Crystal	Symmetry	Case	Functional	Remark	Result	experiment
zinc-blende CdTe	F-43m	-	GGA-PBE	-	directionally averaged hole effective mass (harmonic mean) 0.158 m0	hole mass 0.72 m_e
WMoS2Se2	P-6m2	+0.75% isotropic strain within the (0001) plane	PBE+D3(BJ)	-	directionally averaged hole effective mass (harmonic mean) 0.722 m0; E_strain 1.532 meV per atom; half-trace of the in-plane stress tensor (compression negative) 1.899 GPa	-
Pb2ZrTiO6	P4mm	-	r2SCAN meta-GGA	-	directionally averaged hole effective mass (harmonic mean) 0.537 m0	-
GeSi5N8	Pm	-1% [100] uniaxial strain	GFN1-xTB (tight binding)	-	directionally averaged hole effective mass (harmonic mean) 1.853 m0; E_strain 0.719 meV per atom; uniaxial stress σ (positive in tension) -1.972 GPa	-
Li5F3Cl2	R-3m	under 3 GPa pressure	GGA-PBEsol	-	directionally averaged hole effective mass (harmonic mean) 0.810 m0	-
Al4P3As	Amm2	+2% isotropic strain within the (001) plane	WC	-	directionally averaged hole effective mass (harmonic mean) 0.290 m0	-
SnCe2O6	P-3m1	-	DFT-LDA	doubtful	directionally averaged hole effective mass (harmonic mean) 1.950 m0	-
ZrSi7C8	P3m1	-	GGA-PBEsol	-	directionally averaged hole effective mass (harmonic mean) 1.047 m0	-
Mo2SSe3	-	2D slab	rSCAN	-	directionally averaged hole effective mass (harmonic mean) 0.601 m0	-
InAl2N3	P-3m1	-1% isotropic strain within the (0001) plane	DFT-LDA	-	directionally averaged hole effective mass (harmonic mean) 0.740 m0	-
In3GaSe3S	P3m1	-1.5% biaxial strain in the (0001) plane	PBE+D4	-	directionally averaged hole effective mass (harmonic mean) 0.234 m0	-
paraelectric SbSI	-	-	rev-vdW-DF2	doubtful	directionally averaged hole effective mass (harmonic mean) 0.542 m0	-